C15H10CdO6 [P2/c], H vacancy, site 4g at 0.47 0.07 0.1
functional: r2SCAN+rVV10 with HSE06 band edges
(+1/0) thermodynamic transition level above the valence band edge: 0.18 eV
donor ionization energy (+1/0): 3.13 eV

monoclinic ZrO2 [P21/c], Ca on Zr's site next to Ti on Zr's site
functional: PBE0
remark: the host may rearrange around Ca_Zr–Ti_Zr(0)
(0/-2) thermodynamic transition level above the valence band edge: 1.72 eV

yavapaiite-type BaGe(PO4)2, antimony at the germanium position (Sb_Ge)
functional: DFT-HSE06
(+1/-1) thermodynamic transition level above the valence band edge: 3.84 eV
(+1/-1) thermodynamic transition level below the conduction band edge: 2.70 eV

ScSiSe3 [R-3], Se vacancy
functional: DFT-HSE06
remark: further charges may be stable
(+2/0) thermodynamic transition level above the valence band edge: 1.03 eV
(+2/0) thermodynamic transition level below the conduction band edge: 1.00 eV

half-Heusler ZrRhSb, carbon at the antimony position (C_Sb)
functional: DFT-HSE06
remark: further charges may be stable
(+3/+1) thermodynamic transition level above the valence band edge: 0.09 eV
(+3/+1) thermodynamic transition level below the conduction band edge: 1.45 eV
(+1/0) thermodynamic transition level above the valence band edge: 0.24 eV
donor ionization energy (+1/0): 1.30 eV
acceptor ionization energy (0/-1): 0.27 eV
(0/-1) thermodynamic transition level below the conduction band edge: 1.27 eV

monoclinic CoAs2, hydrogen interstitial defect (H_i)
functional: DFT-HSE06
(+1/0) thermodynamic transition level above the valence band edge: 0.28 eV
donor ionization energy (+1/0): 0.00 eV

Ta6O13(TeO3)2 [P63/m, no. 176], antimony at the tellurium position (Sb_Te)
functional: DFT-HSE06
(+3/+1) thermodynamic transition level above the valence band edge: 1.49 eV
(+3/+1) thermodynamic transition level below the conduction band edge: 2.84 eV
(+1/-1) thermodynamic transition level above the valence band edge: 2.13 eV
(+1/-1) thermodynamic transition level below the conduction band edge: 2.21 eV

CdBeSe2 [Pna21], Er on Cd's site
functional: DFT-HSE06
remark: further charges may be stable; 4f levels left out
(+1/0) thermodynamic transition level above the valence band edge: 2.78 eV
donor ionization energy (+1/0): 0.03 eV

C6H3N2SBr [P-1], O on N's site, site 2i at 0.31 0.73 0.94
functional: r2SCAN+rVV10 with HSE06 band edges
remark: further charges may be stable
(+1/0) thermodynamic transition level above the valence band edge: 1.03 eV
donor ionization energy (+1/0): 2.21 eV

Rb2Zn2AsP [P-6m2, no. 187], barium at the rubidium position (Ba_Rb)
functional: DFT-HSE06
(+1/0) thermodynamic transition level above the valence band edge: 1.16 eV
donor ionization energy (+1/0): 0.02 eV

Tb3CuSiSe7 [P63, no. 173], phosphorus at the silicon position (P_Si)
functional: DFT-HSE06
remark: further charges may be stable; 4f levels left out
(+1/-1) thermodynamic transition level above the valence band edge: 1.74 eV
(+1/-1) thermodynamic transition level below the conduction band edge: 0.62 eV

CsTbZnSe3 [Cmcm, no. 63], nitrogen at the selenium position (N_Se), site 4c at 0 0.95 0.25
functional: r2SCAN+rVV10 with HSE06 band edges
remark: further charges may be stable; 4f levels left out
acceptor ionization energy (0/-1): 0.45 eV
(0/-1) thermodynamic transition level below the conduction band edge: 2.53 eV

MgO, aluminum-aluminum pair (Al_Mg–Al_Mg)
functional: DFT-r2SCAN
remark: at or just beyond a band edge in HSE06
(+2/0) thermodynamic transition level above the valence band edge: 6.09 eV

Na3As-type Li3P, copper interstitial defect (Cu_i)
functional: DFT-HSE06
(+1/0) thermodynamic transition level above the valence band edge: 1.27 eV
donor ionization energy (+1/0): 0.04 eV

CdAl4As4Se [R3m, no. 160], samarium at the cadmium position (Sm_Cd)
functional: DFT-HSE06
remark: further charges may be stable; 4f levels left out
(+1/-1) thermodynamic transition level above the valence band edge: 2.11 eV
(+1/-1) thermodynamic transition level below the conduction band edge: 0.13 eV

MgCdO2 [R3m, no. 160], oxygen vacancy (V_O), site 3a at 0 0 0.89
functional: DFT-HSE06
remark: further charges may be stable
(+2/+1) thermodynamic transition level above the valence band edge: 0.79 eV
(+2/+1) thermodynamic transition level below the conduction band edge: 1.38 eV
(+1/0) thermodynamic transition level above the valence band edge: 0.95 eV
donor ionization energy (+1/0): 1.22 eV